Computed values

PET-OMAD-S (machine-learned potential) predicts that monoclinic Na2CdSiSe3S (Cm) has a polycrystalline transverse sound velocity of 1.821 km s⁻¹ and a Debye characteristic temperature from elastic data of 214.1 K. PBEsol+D3(BJ) predicts that monoclinic Ba3Cu6Si2Ge (C2/m) (remark: doubtful: it includes the strain energy of another functional's geometry) has an energy relative to the composition-weighted average of BaCu2Si and BaCu2Ge in their R-3m forms of 0.683 meV atom⁻¹. r2SCAN+D3(BJ) gives niobium substituting for zirconium (NbZr) (4-fold site) in tetragonal Zr3Ge2 (P4/mbm) (1/18 substitution) a DOS near EF (about ±0.4 eV) of 0.642 states/eV per atom. r2SCAN-L predicts that orthorhombic SnPbCd8Se2Te8 (Cmmm) (remark: doubtful: it includes the strain energy of another functional's geometry) has a formation energy per atom of -0.41 eV per atom.